Computed values

| Formula | Space group | System | Method | Remark | Result |
|---|---|---|---|---|---|
| interstitial oxygen near the SiO2-on-Si0.75Ge0.25(110) interface, Si0.75Ge0.25 strained to Si | - | 0.3 Å into Si0.75Ge0.25 from interface 1, Si coordination 2 (charge 0) and 2 (charge -2) | DFT-r2SCAN | one site in one model; one charge is only metastable; its rebonding leaves an atom further out short of a bond; the same calculation in HSE06 missed its lab check | E(0/-1) − E_V, with E_V of Si0.75Ge0.25 3.56 eV; E(-1/-2) − E_V, with E_V of Si0.75Ge0.25 0.72 eV |
| beta-Ga2O3 | - | calcium–germanium complex (CaGa–GeGa), charge +1, spin 1/2, on the Ga site with 4 O at a mean 1.84 Å and the Ga site with 6 O at a mean 2.00 Å, about C1 symmetry, nucleus: Ca with 6 O at 2.18 to 2.31 Å, part of the defect, 2.31 Å from the atom with the most spin | DD-PBE0 on HSE06 geometries | the isotropic part lacks core polarization | A_iso(⁴³Ca) 2.27 MHz; anisotropic ⁴³Ca hyperfine constant b (A∥ = a + 2b) -0.38 MHz |
| α-cristobalite SiO2(101) surface with 4.9 single silanol groups per nm² | - | band of the Si-O stretch of OH bonded to Si (mixed with the symmetric N-C stretch of CH3 bonded to N; the higher in wavenumber of 2 such; one mode per cell) at the reacting site before the step O-Mo(NMe2)3* → O-MoH(NMe2)2* + MeN=CH2 (earlier: Mo(NMe2)4 binds at O-H and loses NMe2 as HNMe2), simulation cell of 1.6 nm² | DFT-PBEsol | - | ⟨d⟩ of the stretching bonds 1.623 Å |
| Zr_i in amorphous Ta50Si20N30 | - | geometry-optimized from the largest cavities, site average | PBEsol on r²SCAN geometries | the same calculation in r2SCAN missed its lab check; a learned potential made the glass; single hops understate the barrier to diffusion | minimum single-hop barrier 2.07 eV; solution energy at the saddle point of the lowest-barrier hop, relative to bulk Zr 1.28 eV |
| Ti | No. 194 | Rh impurity | optB86b-vdW on r²SCAN geometries | the same calculation in r2SCAN missed its lab check | Q_int (equilibrium, from the most stable site) 1.78 eV |
| substitutional Si on an Hf site near the amorphous HfO2/amorphous In3GaZn2O8 interface | - | 8-coordinated site (all O) in amorphous HfO2, 2.5 Å away from interface 1 | DFT-r2SCAN | one site in one model; shallow levels aren't counted | preferred charge state for a Fermi level at the valence band top of amorphous In3GaZn2O8 2 e; q(E_F = E_CBM), a-In3GaZn2O8 0.00 e |
| saddle point for the gas-phase Ga(CH3)3 + GeH4 → GaH(CH3)2 + GeH3CH3 ligand-exchange reaction | - | on the singlet potential energy surface | ωB97X-D3(BJ) | - | unsigned imaginary frequency ν_i 384 1/cm; Ga···Ge separation in the additional bonding contact between the reactants 2.70 Å; Ga–Ge Mayer BO (additional inter-reactant bond) 0.30; net Hirshfeld charge on the first reactant moiety -0.02 e |
| C at the coincidence interface of Mo(110) with β-Si3N4(0001) | - | one solute atom per 1.05 nm², matched at 15:2 surface cells, rotated by 19.5°, Si3N4 strained by 3.6% and 1.5% | DFT-r2SCAN | not checked against measurements; an idealized interface, with no sites tried inside the Si3N4; a lower structure may exist; the fracture surfaces are metastable; the parted face has a broken bond, near which the guest sits; includes a transfer of charge that parted faces wouldn't have | free surface segregation energy, bulk Mo interstitial site → Si3N4 fracture surface (negative when surface-bound) -1.19 eV |
| TiSi2 | Fddd | free-standing 0.87 nm thick (111) film, with a the shortest axis and c the longest, 14 atomic layers, both faces Si-terminated and cut 0.28 Å above the next Si layer, with 4.4 N atoms/nm² adsorbed in an ordered layer on the top face | DFT-r2SCAN | - | density of states at the Fermi energy per conductor atom 0.472 states/(eV atom) |
| gaseous Ge(OH)(hfac) | - | name: (hexafluoroacetylacetonato)(hydroxo)germanium | G0W0@ωB97X-D3(BJ)//ωB97X-D3(BJ) | - | BE of occupied level 1 (levels counted from the highest, degeneracies grouped) 10.1 eV; BE of occupied level 2 (levels counted from the highest, degeneracies grouped) 10.4 eV; BE of occupied level 3 (levels counted from the highest, degeneracies grouped) 11.5 eV; BE of occupied level 4 (levels counted from the highest, degeneracies grouped) 12.0 eV; BE of occupied level 5 (levels counted from the highest, degeneracies grouped) 13.0 eV; BE of occupied level 6 (levels counted from the highest, degeneracies grouped) 14.1 eV |
| a-Si2N2O | - | reaction Si-N + H2S → Si-SH + H-N of one molecule with one Si-N bond, one representative 1.75 Å bond, attacked Si coordinated by 1 O and 3 N, leaving N by 3 Si at 87° and 134° to that bond | rev-vdW-DF2 on r²SCAN+rVV10 geometries | barely checked against measurements; a learned potential made the glass; probably about 0.2 eV too low, to judge by coupled cluster on molecules; the attacked bond doesn't fully break | energy of the transition state with respect to the separated reactants (free molecule and glass) 3.59 eV; E_a (from the molecule's lowest state next to the bond) 3.50 eV |
| rutile GeO2 | - | silicon–vacancy complex (SiGe–VGe), charge -2, spin 1, about C1 symmetry, nucleus: O with 2 Ge at 1.90 to 1.91 Å, with the most spin | r²SCAN on HSE06 geometries | - | net spin within the atom's Voronoi cell 0.801 electrons |
| cobalt at the Σ3 (111) coherent twin boundary with a [1-10] tilt axis in fcc rhodium | - | number of solute atoms per unit GB area = 1.33 nm⁻² | RPBE | the same calculation in r2SCAN missed its lab check | E_seg at the most stable site (reference: most stable site in bulk Rh, negative = bound) -0.07 eV |
| hafnon (HfSiO4) | - | fluorine–lanthanum complex (FO–LaHf), charge -1, spin 1/2, about Cs symmetry, nucleus: La with 7 O at 2.31 to 2.46 Å and 1 F at 2.42 Å, part of the defect, 4.18 Å from the atom with the most spin | DD-PBE0 on HSE06 geometries | this charge is never the stable one; the isotropic part lacks core polarization | ¹³⁹La isotropic hyperfine coupling constant 0.18 MHz; anisotropic HF constant b of ¹³⁹La (defined by A∥ = a + 2b) 0.05 MHz |
| monoclinic ZrO2 | - | calcium substitutional on zirconium (CaZr), charge -1, spin 1/2, about C1 symmetry, nucleus: Zr with 7 O at 2.03 to 2.31 Å, 4.55 Å from the atom with the most spin | PBEsol on HSE06 geometries | this charge is never the stable one; the isotropic part is numerically unsure by about 3 MHz; the isotropic part lacks core polarization | isotropic hyperfine parameter a for zirconium-91 0.45 MHz |
| alpha-Al2O3 | - | carbon–chlorine complex (CO–ClO), charge 0, spin 1/2, about C1 symmetry, nucleus: Al with 5 O at 1.84 to 2.22 Å and 1 C at 1.97 Å, 1.97 Å from the atom with the most spin | PBEsol on HSE06 geometries | - | e²qQ/h of ²⁷Al -11.8 MHz; net spin within the atom's Voronoi cell 0.020 electrons |